Calculated properties

| Crystal | Symmetry | Case | Functional | Remark | Result |
|---|---|---|---|---|---|
| 211 MAX phase vanadium aluminium carbide | - | - | DFT-LDA | - | N(E) within ~0.2 eV of E_F 0.557 states/eV per atom |
| NiAs-type niobium(II) sulfide | - | biaxially strained by -1.5% in the (10-10) plane | r2SCAN meta-GGA | - | N(E) within ~0.2 eV of E_F 0.615 states/eV per atom; Fermi velocity averaged over the Fermi surface 5.539 10⁵ m/s; strain energy 6.332 meV per atom; mean in-plane stress (negative in compression) -4.795 GPa |
| CuRhTa4 | #65 | - | OFR2 | - | N(E) within ~0.2 eV of E_F 0.970 states/eV per atom |
| Cu3W4 | #191 | same cell size and shape as Nb4Cu3 | DFT (PBEsol) | - | N(E) within ~0.2 eV of E_F 0.898 states/eV per atom |
| ordered Sr0.5Ca0.5Au | #38 | - | vdW-DF-cx | - | N(E) within ~0.2 eV of E_F 0.591 states/eV per atom; Fermi velocity averaged over the Fermi surface 5.159 10⁵ m/s |
| AlPd3Pt4 | #139 | - | HSE06 hybrid DFT | - | N(E) within ~0.2 eV of E_F 0.746 states/eV per atom |
| HfMgPtZn | #216 | - | WC | - | N(E) within ~0.2 eV of E_F 0.448 states/eV per atom; Fermi velocity averaged over the Fermi surface 4.328 10⁵ m/s |
| Sc3As2S | Immm | -1% biaxial strain in the (100) plane | vdW-DF-cx | doubtful: the average over energy may be far from the value at the Fermi level itself, and can even change the other way | N(E) within ~0.2 eV of E_F 0.305 states/eV per atom |
| Al | P6/mmm | - | r²SCAN+SOC | - | N(E) within ~0.2 eV of E_F 0.385 states/eV per atom |
| In4Pt3 | #65 | - | OFR2 | - | N(E) within ~0.2 eV of E_F 0.253 states/eV per atom |
| TaVCN | Imm2 | - | r2SCAN meta-GGA | - | N(E) within ~0.2 eV of E_F 0.705 states/eV per atom; Fermi velocity averaged over the Fermi surface 2.450 10⁵ m/s; unscreened plasma energy averaged over polarisation directions 3.852 eV; ρ × λ (directional average) 9.883 10⁻¹⁶ Ω m² |
| AgCu3Ni | #44 | biaxially strained by +1.5% in the (001) plane | HSE06 hybrid DFT | - | N(E) within ~0.2 eV of E_F 0.274 states/eV per atom; strain energy 2.396 meV per atom; mean in-plane stress (negative in compression) 1.946 GPa |
| Mo2N4TaW | #164 | - | r2SCAN meta-GGA | - | N(E) within ~0.2 eV of E_F 0.321 states/eV per atom |
| SrZnSi | P63/mmc | - | vdW-DF-cx | - | N(E) within ~0.2 eV of E_F 0.238 states/eV per atom |
| SrAl2H2 | P-3m1 | on the lattice of SrGa2H2 | HSE06 hybrid DFT | - | N(E) within ~0.2 eV of E_F 0.044 states/eV per atom |
| SrAuAs | P-6m2 | on the lattice of SrAuP | DFT (PBEsol) | - | N(E) within ~0.2 eV of E_F 0.253 states/eV per atom |